diantimony tritelluride [P-3m1, trigonal], freestanding sheet, 2L by HSE06+D3 → cleaving energy 0.23 J m⁻²
W2Al [P-3m1, trigonal], (11-20) surface, slab thickness = 8.9 Å by r2SCAN+SOC → surface energy 2.69 J m⁻²
Be2STe [I-42d, tetragonal], point defect As_{S}, substituted fraction x = 1/8 by DD-RSH-CAM → computed largest gap near EF 1.806 eV, computed E_gap (HOMO-LUMO) 0.000 eV, highest spin moment of any atom 0.268 μB
TiNbCN [P-6m2, hexagonal], point defect P_{C} (next to 5 Nb), 16.7% P substitution by mTASK → mean density of states in a window of roughly ±0.4 eV centred on EF 0.420 states/eV per atom
Li4NbFe3O12 [P2, monoclinic], point defect Ru_{Fe} (site 2 of 3), substituted fraction x = 1/6 by OFR2 (remark: not the ground state; doubtful: the run may have ended in a false, metastable or unconverged electronic or spin state) → total spin moment per cell 16 μB, highest spin moment of any atom 2.182 μB
La2Rh3AuGa4 [P-4m2], neutral Rh vacancy (4-fold site), 30-atom cell, from the pure elements by DFT-r2SCAN → formation energy 1.11 eV
Hf2ZrRu3Co3Al3 [Imm2, orthorhombic] by PET-OMat-S (machine-learned potential) → bulk elastic modulus 183 GPa
TiNbPdZn [P4mm, tetragonal] by vdW-DF-cx → computed bandgap energy 0.00 eV
SnGe [P-6m2, hexagonal], point defect Si_{Ge} (site 3 of 3), 4.17% Si substitution by DFT-HSE06 → computed E_gap (HOMO-LUMO) 0.000 eV
MoCu5 [R-3c], neutral Cu vacancy (next to 10 Cu and 2 Mo), 36-atom cell, Cu-rich by PET-OMAD-S (machine-learned potential) → formation energy 1.09 eV
Ta2WCo9 [P-3m1, trigonal], (0001) surface, slab thickness = 6.2 Å by DFT-r2SCAN (remark: doubtful: it includes the strain energy of another functional's geometry) → surface energy 2.64 J m⁻²
InGaAl2N4 [P3m1, trigonal] by BLYP → computed largest gap near EF 1.092 eV, computed E_gap (HOMO-LUMO) 1.092 eV